O-covered Mo(110) (0.50 ML, threefold sites, 2×1), C atom (in CH3O; bonded to 3 H and O) of the adsorbed product of the step MeOH → OMe* + H* (MeOH dissociates at a bond to H), coverage 0.89 per nm²
functional: r2SCAN ΔSCF on r2SCAN+rVV10 geometries
remark: the product may have lower forms
C 1s binding energy (referenced to the Fermi level, calibrated to one measured line): 285.97 eV

gaseous RhH(CO), name: carbonylhydridorhodium
functional: ωB97M-V without VV10//ωB97X-D3(BJ)
μ: 3.32 D

baddeleyite-type HfO₂, Moᵢ defect, net spin 1 μB at charge +5 and 2 μB at charge +4
functional: DFT-HSE06
remark: the spin is unsure; an unsure charge correction; the host also self-traps holes; such barriers missed their lab check, and real ones can be far lower
hole capture barrier Eb (classical, CCD, initial charge state q = +4): 0.04 eV
ΔEb for h⁺ capture (Marcus), initial charge state +4: 0.03 eV

solid Zn(C19H27N2)(Me) (C19H27N2 has SMILES c1ccc([N-]C2CCCCC2)c(=NC2CCCCC2)cc1), molecular crystal, space group P-1, 4 formula units per primitive cell
functional: r2SCAN+rVV10//rev-vdW-DF2
remark: the same calculation in rev-vdW-DF2 missed its lab check on differences between like compounds
E_sub (no ZPE or thermal corrections): 148.4 kJ/mol
sublimation enthalpy at 298 K from the static energy with a −2RT correction: 143.5 kJ/mol